ordered PdSe<sub>0.25</sub>S<sub>0.75</sub> in P-1, #2
functional: PBEsol
enthalpy of formation: -0.40 eV per atom

Rh<sub>2</sub>TaMg in I4/mmm, #139
functional: rev-vdW-DF2
remark: doubtful: it includes the strain energy of another functional's geometry
enthalpy of formation: -0.53 eV per atom

Au<sub>3</sub>Na<sub>2</sub>KAsP in R3m, #160
functional: PET-OMAD-S+D3(BJ) (machine-learned potential)
enthalpy of formation: -0.38 eV per atom

Mg2Si2P3As in C2
functional: PBEsol+D3(BJ)
remark: doubtful: it includes the strain energy of another functional's geometry
enthalpy of formation: -0.35 eV per atom

In<sub>4</sub>Cu<sub>4</sub>La<sub>3</sub> in I-43m, #217
functional: r2SCAN
remark: doubtful: it includes the strain energy of another functional's geometry
enthalpy of formation: -0.38 eV per atom

ordered In0.5Al0.25Ga0.25Se0.75Te0.25 in Pm
functional: r²SCAN+D3(BJ)
enthalpy of formation: -0.63 eV per atom

Cd<sub>2</sub>CaTeO<sub>6</sub> in R3, #146
functional: r2SCAN
enthalpy of formation: -1.77 eV per atom

Sb<sub>2</sub>S<sub>2</sub>Te in R3m, #160, ultrathin sheet, 1 monolayer
functional: HSE06+D3(BJ)
remark: doubtful: it includes the strain energy of another functional's geometry
enthalpy of formation: -0.14 eV per atom

NiScSi<sub>3</sub> in Cmmm, #65
functional: PBEsol
enthalpy of formation: -0.71 eV per atom

KCl<sub>2</sub> in C2/m, #12
functional: HSE06
enthalpy of formation: -1.38 eV per atom

Sc<sub>2</sub>Se in P6<sub>3</sub>/mmc, #194
functional: SOGGA
remark: doubtful: it includes the strain energy of another functional's geometry
enthalpy of formation: -1.00 eV per atom

GaIn<sub>2</sub>TeSe<sub>2</sub> in P3m1, #156
functional: HSE06+D3(BJ)
remark: doubtful: it includes the strain energy of another functional's geometry
enthalpy of formation: -0.50 eV per atom

lead(II) titanate in C2/m, #12
functional: r2SCAN
enthalpy of formation: -2.49 eV per atom
experimental value: PbTiO3 (macedonite, P4mm): formation enthalpy = -1198.7 kJ/mol, or -2.4847 eV/atom (298.15 K)

barium metastannate in Pnma, #62
functional: PBEsol
enthalpy of formation: -2.19 eV per atom

Ca3IrAl3Si2 in P-62m
functional: HSE06
remark: doubtful: it includes the strain energy of another functional's geometry
enthalpy of formation: -0.58 eV per atom

SrZn2Al5 in Immm
functional: PBEsol
enthalpy of formation: -0.15 eV per atom